Computed values

Fe<sub>2</sub>Ce<sub>2</sub>O<sub>5</sub>S<sub>2</sub> (space group I4/mmm)
functional: r2SCAN
calculated lowest direct bandgap: 0.65 eV